Simulation summary

[r2SCAN's bands fitted to HSE06's (with spin-orbit coupling)] Hf2KSbS6 (P-31m), temperature: 600, bands: hse06, doping: 21: bandgap of the input band structure (HSE06 with spin-orbit coupling, negative if the bands overlap) = 2.32 eV
[r2SCAN's bands fitted to HSE06's (with spin-orbit coupling)] As2S3 (P63cm), temperature: 600, bands: hse06, doping: 21: bandgap of the input band structure (HSE06 with spin-orbit coupling, negative if the bands overlap) = 2.31 eV
[r2SCAN's bands fitted to HSE06's (with spin-orbit coupling)] LaCo4Sn3Sb9 (R3), temperature: 300, bands: hse06, doping: 19: bandgap of the input band structure (HSE06 with spin-orbit coupling, negative if the bands overlap) = 0.39 eV
[r2SCAN's bands fitted to HSE06's (with spin-orbit coupling)] AuCdCuSiTe4 (I-4), temperature: 300, bands: hse06, doping: 19: bandgap of the input band structure (HSE06 with spin-orbit coupling, negative if the bands overlap) = 1.03 eV